Computed values

Zr3CN2 (P-1), B substituting for C, 1 in 4
functional: PBE
substitution energy: 0.87 eV

ZrSSe (P-3m1, trigonal), freestanding sheet, 3-layer-thick film
functional: PBE
remark: doubtful
ionization potential: 5.97 eV

Ti2Ni2SiGe (Pmn21, orthorhombic)
functional: RPBE
remark: doubtful: it includes the strain energy of another functional's geometry
energy of mixing from TiNiGe and TiNiSi in the Pnma structure: 0.408 meV/atom

BiTaN2S (P-6m2), Si substituting for Bi, 1 in 6
functional: PBEsol
substitution energy: -3.02 eV